formula	system	method	remark	result
Si-C bond-breaking step in wet etching of low-k SiCOH (modeled by the SiF3-CH3 cluster) by HF in water	1 M etchant, 6 more waters treated explicitly, associative channel	LC-ωPBE-D3(BJ)/SMD//B3LYP-D4	this method missed its lab check	Gibbs energy of activation at 25 °C taken as the largest increase from the reactants or any preceding minimum 150.1 kJ/mol; decadic logarithm of the Eyring–Polanyi rate per bond in s⁻¹ at 25 °C with etchant at 1 mol dm⁻³ -13.5
cleavage of the Ga–O bond by aqueous F⁻ in the Ga(OH)F(H2O)-OGa(OH)2(H2O) cluster model of Ga2O3	3 extra explicit H2O, [etchant] = 1 M, incoming ligand coordinates to the metal first	ωB97M-V/SMD//B3LYP-D4	this method missed its lab check; the metal has fewer neighbors than in many solids, so may react far more easily than its film; the metal may hold too few waters; ωB97M-V's barriers on metals are below measured ones; forms with a further bridge, which can be much lower, were left out	Gibbs energy of activation at 25 °C taken as the largest increase from the reactants or any preceding minimum 27.1 kJ/mol; decadic logarithm of the Eyring–Polanyi rate per bond in s⁻¹ at 25 °C with etchant at 1 mol dm⁻³ 8.0
cleavage of the Si–O bond by H2SO4 in water for the Si(OH)2F-OSiH3 cluster model of SiO2	associative mechanism, 3 additional explicit waters, preformed etchant complex at 1 mol/L	ωB97M-V/SMD//B3LYP-D4	this method missed its lab check	Gibbs energy of activation at 25 °C taken as the largest increase from the reactants or any preceding minimum 71.1 kJ/mol; log10 of the pseudo-first-order Eyring rate constant per bond in s⁻¹ at 25 °C and 1 mol/L preassociated etchant 0.3
oxidative attack of aqueous H2O2 on the Si–Ge bond of the Si(OSiH3)3-GeH3 cluster used to model SiGe below its native oxide	alternative path (not the lowest found) via multi-step oxidation, 3 extra explicit waters, 1 M etchant	PBE0-D3(BJ)/SMD//B3LYP-D4	this method missed its lab check; a structure keeps a stray imaginary mode; ωB97M-V's barriers for Ge and SiGe are far above those from measured etch rates	Gibbs energy of activation at 25 °C taken as the largest increase from the reactants or any preceding minimum 95.7 kJ/mol